4H-SiC, Sc_{Si}–V_{C} pair, 4H polytype, charge 0, spin 1/2, on the hexagonal site of C and the quasi-cubic site of Si, about Cs symmetry, nucleus: Si with 4 C at 1.88 to 1.91 Å, 3.0 Å from the atom with the most spin by r2SCAN on HSE06 geometries (remark: the isotropic part lacks core polarization) => ²⁹Si Fermi contact term -32.4 MHz, ²⁹Si dipolar hyperfine coupling T (A∥ = a_iso + 2T) -3.49 MHz
diamond cubic Si, Zn_{Si}–Li_{i} pair, charge 0, spin 1/2, about C1 symmetry, nucleus: Si with 4 Si at 2.35 to 2.36 Å, 3.81 Å from the atom with the most spin by HSE06 (remark: probably depends on the cell's size; the isotropic part lacks core polarization) => ²⁹Si Fermi contact term -6.70 MHz, ²⁹Si dipolar hyperfine coupling T (A∥ = a_iso + 2T) -3.52 MHz
orthorhombic Si2N2O in No. 36, point defect Cr_{Si}, charge 0, spin 1, about C1 symmetry, nucleus: Si with 1 O at 1.62 Å and 3 N at 1.71 to 1.73 Å, 3.0 Å from the atom with the most spin by PBEsol on HSE06 geometries (remark: the isotropic part lacks core polarization) => ²⁹Si Fermi contact term -12.3 MHz, ²⁹Si dipolar hyperfine coupling T (A∥ = a_iso + 2T) -1.14 MHz
low quartz (SiO2), point defect Hg_{Si}, charge +1, spin 3/2, about C1 symmetry, nucleus: Si with 4 O at 1.59 to 1.67 Å, 1.67 Å from the atom with the most spin by DD-PBE0 on HSE06 geometries (remark: a lower, rearranged state exists; the ground state is unsure; the isotropic part lacks core polarization) => ²⁹Si Fermi contact term 13.6 MHz, ²⁹Si dipolar hyperfine coupling T (A∥ = a_iso + 2T) -0.30 MHz